Simulation summary

AlAs$_{6}$B$_{5}$ in P$\bar{6}$m2
functional: PBE+D3(BJ)
remark: doubtful
G$_{VRH}$: 36.09 GPa
E$_{Hill}$: 89.52 GPa
elastic stiffness coefficient c$_{11}$: 286.6 GPa
elastic stiffness coefficient c$_{12}$: 108.1 GPa
elastic stiffness coefficient c$_{13}$: -0.93 GPa
elastic stiffness coefficient c$_{33}$: 28.16 GPa

γ-Bi$_{2}$O$_{7}$Sn$_{2}$, ε_[001] = +2%, uniaxial
functional: DFT-PBE
volumetric mass density: 8.136 g/cm³
average nearest-neighbor distance: 2.163 Å
shortest Bi nearest-neighbour distance: 2.334 Å
distance from bismuth to the furthest atom in its first coordination sphere: 2.641 Å
average strain perpendicular to the loading direction: -0.556 %